At the r2SCAN meta-GGA level, YNiZn4 in Pmma shows an average QTAIM charge of Y of 1.63 e, an average QTAIM charge of Ni of -0.73 e and an average QTAIM charge of Zn of -0.22 e.
At the r2SCAN+rVV10 level, Cs2PbGeCl6 in Fm-3m shows an average QTAIM charge of Cs of 0.89 e, an average QTAIM charge of Pb of 1.29 e, an average QTAIM charge of Ge of 1.20 e and an average QTAIM charge of Cl of -0.71 e.
At the r2SCAN meta-GGA level, Y12Pd6Bi in Im-3 shows an average QTAIM charge of Y of 1.26 e, an average QTAIM charge of Pd of -2.11 e and an average QTAIM charge of Bi of -2.08 e.
According to r2SCAN meta-GGA, Mg2NiIr5B2 in P4/mbm has an average QTAIM charge of Mg of 1.66 e, an average QTAIM charge of Ni of 0.25 e, an average QTAIM charge of Ir of -0.77 e and an average QTAIM charge of B of 0.14 e.
According to r2SCAN+rVV10, germanium monosulfide in P4/nmm has an average QTAIM charge of Ge of 0.90 e and an average QTAIM charge of S of -0.90 e.
According to r2SCAN+rVV10, C12H7N3OS in Cc has an average QTAIM charge of C of 0.34 e, an average QTAIM charge of H of 0.09 e, an average QTAIM charge of O of -1.22 e, an average QTAIM charge of N of -1.29 e and an average QTAIM charge of S of 0.30 e.
At the r2SCAN+rVV10 level, C6H11N15O6 in P-1 shows an average QTAIM charge of C of 1.20 e, an average QTAIM charge of H of 0.46 e, an average QTAIM charge of O of -0.49 e and an average QTAIM charge of N of -0.62 e.
According to r2SCAN+rVV10, C12H6N2O2S2 in P21/c has an average QTAIM charge of C of 0.25 e, an average QTAIM charge of H of 0.25 e, an average QTAIM charge of O of -1.24 e, an average QTAIM charge of N of -1.36 e and an average QTAIM charge of S of 0.37 e.
At the r2SCAN+rVV10 level, LiGe3SbTe5 in R3m shows an average QTAIM charge of Li of 0.89 e, an average QTAIM charge of Ge of 0.43 e, an average QTAIM charge of Sb of 0.65 e and an average QTAIM charge of Te of -0.57 e.
At the r2SCAN meta-GGA level, ScAg4Zn5 in P4/mmm shows an average QTAIM charge of Sc of 1.39 e, an average QTAIM charge of Ag of -0.32 e and an average QTAIM charge of Zn of -0.02 e.
At the r2SCAN meta-GGA level, Y2Zn3Al in Imm2 shows an average QTAIM charge of Y of 1.63 e, an average QTAIM charge of Zn of -1.17 e and an average QTAIM charge of Al of 0.25 e.
At the r2SCAN+U level, NaPu(PO4)2 in C2/m shows an average QTAIM charge of Na of 0.92 e, an average QTAIM charge of Pu of 2.79 e, an average QTAIM charge of P of 3.86 e and an average QTAIM charge of O of -1.43 e.
According to r2SCAN meta-GGA, Sr2Ca3Ag4 in P21/c has an average QTAIM charge of Sr of 1.30 e, an average QTAIM charge of Ca of 1.30 e and an average QTAIM charge of Ag of -1.62 e.
According to r2SCAN meta-GGA, Cs2TiF6 in P-3m1 has an average QTAIM charge of Cs of 0.94 e, an average QTAIM charge of Ti of 2.53 e and an average QTAIM charge of F of -0.74 e.
According to r2SCAN meta-GGA, Cu4AuZn in P21/m has an average QTAIM charge of Cu of 0.07 e, an average QTAIM charge of Au of -0.64 e and an average QTAIM charge of Zn of 0.34 e.
At the r2SCAN meta-GGA level, DyAl2Si2 in P-3m1 shows an average QTAIM charge of Dy of 1.52 e, an average QTAIM charge of Al of 1.82 e and an average QTAIM charge of Si of -2.58 e.
At the r2SCAN meta-GGA level, VMn2Rh3 in Pmmm shows an average QTAIM charge of V of 1.19 e, an average QTAIM charge of Mn of 0.74 e and an average QTAIM charge of Rh of -0.89 e.
According to r2SCAN meta-GGA, Mg2In12Sn5 in C2/m has an average QTAIM charge of Mg of 1.45 e, an average QTAIM charge of In of -0.17 e and an average QTAIM charge of Sn of -0.17 e.
According to r2SCAN meta-GGA, Ni8PtSi4B2 in I-42m has an average QTAIM charge of Ni of -0.13 e, an average QTAIM charge of Pt of -1.69 e, an average QTAIM charge of Si of 0.78 e and an average QTAIM charge of B of -0.21 e.
According to r2SCAN+U, Li3Fe2Cl8 in C2/m has an average QTAIM charge of Li of 0.92 e, an average QTAIM charge of Fe of 1.51 e and an average QTAIM charge of Cl of -0.72 e.
According to r2SCAN meta-GGA, TaFeCoZn in F-43m has an average QTAIM charge of Ta of 0.96 e, an average QTAIM charge of Fe of -0.37 e, an average QTAIM charge of Co of -0.56 e and an average QTAIM charge of Zn of -0.03 e.
At the r2SCAN+rVV10 level, BiInAl2Se6 in C2/c shows an average QTAIM charge of Bi of 1.21 e, an average QTAIM charge of In of 1.28 e, an average QTAIM charge of Al of 2.23 e and an average QTAIM charge of Se of -1.16 e.
At the r2SCAN meta-GGA level, Sc6NbIn5 in Cmmm shows an average QTAIM charge of Sc of 1.35 e, an average QTAIM charge of Nb of -1.16 e and an average QTAIM charge of In of -1.39 e.
At the r2SCAN meta-GGA level, Pd8TeSe2 in C2/m shows an average QTAIM charge of Pd of -0.01 e, an average QTAIM charge of Te of 0.31 e and an average QTAIM charge of Se of -0.12 e.